| compound | space group | theory | rigidity modulus [GPa] | elastic modulus [GPa] |
|---|---|---|---|---|
| Ca₂Rh₃Sb | R-3m | PBEsol | 53 | 138 |
| C14 Laves phase KAu₂ | - | r2SCAN | 25 | 66 |
| trigonal IrTe₂ | - | r2SCAN+D4 | 25 | 67 |
| Sn₃Te₄ | R-3m | r2SCAN+rVV10 | 9 | 24 |
| Cu₃Au₄ | I4/mmm | r2SCAN | 21 | 61 |
| HfZr₄C₄ | I4/m | r2SCAN | 141 | 340 |
| PbSe₃ | P2₁/m | r2SCAN+rVV10 | 11 | 29 |
| Lu₇Ta₈SbO₃₂ | C2 | r2SCAN | 71 | 182 |
| SiTe | R3m | r2SCAN+rVV10 | 39 | 88 |
| Ti₂AsTe₂ | R-3m | PBEsol | 31 | 76 |
| Zr5In2C3 | R-3m | r2SCAN | 98 | 237 |
| TaMnIr₂ | P4/mmm | r2SCAN | 119 | 308 |